Simulation summary

According to DFT (PBEsol), ordered NiGe0.5Si0.5 (Pmm2) (+2.4% [001] uniaxial strain, lateral dimensions fixed) (remark: doubtful) has a strain energy Es of 7.161 meV atom⁻¹. At the DFT (PBEsol) level, a two-dimensional crystal of SnPtSe4 (biaxially strained in plane by +2.4%) shows a strain energy Es of 11.71 meV atom⁻¹ and a mean normal membrane stress (tension positive) of 1.913 N/m. At the SevenNet-l3i5 (machine-learned potential) level, ThCN (C2/m) ((100) in-plane biaxial strain of +2%, no out-of-plane cell relaxation) shows a strain energy Es of 9.352 meV atom⁻¹ and an avg. in-plane stress (+ = tension) of 4.097 GPa. According to SevenNet-0 (machine-learned potential), CoAg (P-6m2) (uniaxial [11-20] strain of -1.2%) has a strain energy Es of 1.044 meV atom⁻¹ and an axial stress under uniaxial loading (tensile positive) of -1.978 GPa. According to Stillinger-Weber (force field), zinc-blende CdS (F-43m) (uniaxial [001] strain of +1.5%) has a strain energy Es of 1.534 meV atom⁻¹ and an axial stress under uniaxial loading (tensile positive) of 1.324 GPa. According to PBE+D3(BJ), HfSn3Se8 (P-3m1) (biaxially strained by -3.6% in the (0001) plane) has a strain energy Es of 25.53 meV atom⁻¹ and an avg. in-plane stress (+ = tension) of -4.734 GPa. According to DFT (PBE), ordered Ba0.75Sr0.25O (Pm-3m) (uniaxial [001] strain of +4.5%) (remark: doubtful) has a strain energy Es of 10.43 meV atom⁻¹. At the PET-OMat-S (machine-learned potential) level, cristobalite-type BAsO4 (I-4) (biaxially strained by +1.5% in the (001) plane) shows a strain energy Es of 1.132 meV atom⁻¹ and an avg. in-plane stress (+ = tension) of 1.010 GPa. At the PET-MAD-S 1.6 (machine-learned potential) level, Zr2Nb6C3N5 (P3m1) (biaxially strained by +3% in the (0001) plane) shows a strain energy Es of 26.00 meV atom⁻¹ and an avg. in-plane stress (+ = tension) of 11.60 GPa. At the PET-OMat-S (machine-learned potential) level, ordered AlSb0.5As0.5 (R3m) ((0001) in-plane biaxial strain of -2.4%, no out-of-plane cell relaxation) shows a strain energy Es of 13.88 meV atom⁻¹ and an avg. in-plane stress (+ = tension) of -3.623 GPa. According to r2SCAN meta-GGA, BAlSb2 (R3m) (+1% biaxial strain in the (0001) plane, other dimensions held) has a strain energy Es of 2.302 meV atom⁻¹ and an avg. in-plane stress (+ = tension) of 1.510 GPa. According to DFT (PBEsol), ScInO3 (R32) (biaxially strained by -1.5% in the (0001) plane) has a strain energy Es of 5.929 meV atom⁻¹ and an avg. in-plane stress (+ = tension) of -4.959 GPa. According to PET-OMAD-S+D3(BJ) (machine-learned potential), ordered Sc0.5Al0.5N (P3m1) (uniaxial [11-20] strain of +1.2%) has a strain energy Es of 0.715 meV atom⁻¹ and an axial stress under uniaxial loading (tensile positive) of 1.602 GPa. At the CHGNet 0.3.0+D3(BJ) (machine-learned potential) level, HfSnSi2O8 (Pm) (biaxially strained by +1% in the (001) plane) shows a strain energy Es of 1.547 meV atom⁻¹ and an avg. in-plane stress (+ = tension) of 2.578 GPa. At the PET-OMat-S+D3(BJ) (machine-learned potential) level, WMo3S8 (Imm2) (+1.5% biaxial strain in the (010) plane) shows a strain energy Es of 6.592 meV atom⁻¹ and an avg. in-plane stress (+ = tension) of 3.872 GPa. According to PET-OMat-S (machine-learned potential), FeCo2NiB2 (Cm) (+2% biaxial strain in the (001) plane) has a strain energy Es of 8.595 meV atom⁻¹ and an avg. in-plane stress (+ = tension) of 7.578 GPa.